r²SCAN ΔSCF on r²SCAN+rVV10 geometries predicts that a surface W atom (bonded to H and 10 W; level with the adsorbate-free surface's top heavy atom; one of 2 alike) beside intact adsorbed Ti(NMe2)4 on bare (110)-oriented tungsten surface (adsorption density 0.88 nm⁻²) (remark: its lab check passed, but had no case like this; at best metastable, as a reacted form is lower) has a BE(W 4f7/2) relative to the Fermi edge with single-line experimental calibration of 31.11 eV, a tungsten 4f7/2 core-electron binding energy shift (ΔCEBE) from the same level in the substrate of -0.28 eV, an initial-state term of ΔE$_B$(W 4f7/2) relative to the substrate line of -0.17 eV and a final-state (screening) contribution to the W 4f7/2 binding energy shift from the substrate line of -0.11 eV.